DFT results

Crystal, Symmetry, System, Theory, Remark, Result
tetragonal YNbO4, I41/a, -, DFT-PBEsol, -, ΔEf -3.25 eV atom⁻¹
Ag₂GeS₂Te(010) slab, No. 44, thickness t = 11.9 Å, vdW-DF2, -, valence band maximum below the vacuum level 5.35 eV
InSbS₄, No. 10, -, r²SCAN-L, doubtful: it includes the strain energy of another functional's geometry, ΔEf -0.39 eV atom⁻¹
MgCu2O4, Imma, "neutral Mg-on-Cu antisite (6-fold site), 28-atom cell", DFT-PBEsol, -, electronic density of states near the Fermi level (within about 0.4 eV) 0.718 states/eV per atom; spin polarization ratio near the Fermi energy -21.51 %; total spin magnetic moment of the cell 3.648 μ_B; maximum site-projected spin moment 0.513 μ_B